Simulation summary

When La4GaAl3 (Pmm2) is calculated with r²SCAN, the cell volume per atom is 29 A^3/atom.
When Mg2ZrRh2 (Cmmm) is calculated with r²SCAN, the optical reflectivity R at 450 nm is 44 %, the optical reflectivity R at 550 nm is 51 %, the optical reflectivity R at 633 nm is 57 % and the optical reflectivity R at 650 nm is 58 %.